ScTaS (space group P4/nmm) by r2SCAN meta-GGA → mass per unit volume 7.83 g/cm^3, cohesion energy 6.27 eV atom⁻¹, density of states at the Fermi level 0.433 per eV per atom
Y$_{16}$CuSi$_{11}$ (space group P$\bar{4}$) by r2SCAN meta-GGA (remark: the magnetic order is undecided) → largest local moment 0.11 Bohr magnetons, J$_{s}$ 0.03 T, unsigned degree of spin polarisation at E$_{F}$ 36 %
Mg2ZrV2O6 (space group Pnma) by r²SCAN+U → ΔE$_{f}$ -2.87 eV atom⁻¹
Ca2BeGeSiO7 (space group P21), (001) surface by band alignment in G0W0 (on r²SCAN's bands) → IP (G0W0) 5.24 eV, electron affinity χ at the G_0W_0 level -2.23 eV